Computed values

SrPdAs (space group P-6m2) was studied in HSE06, where its formation energy equals -1.12 eV per atom.